Simulation summary

According to r2SCAN, a Ga atom (bonded to 4 O at 1.82 to 1.87 Å) (the lower in coupling of 2 such) in non-crystalline InGaZnO4 (defect-free, quenched sample 7) (remark: such values missed their lab check; a learned potential made the glass) has a quadrupole coupling C_Q of ⁷¹Ga of 7.2 MHz and a field-gradient asymmetry η of 0.55.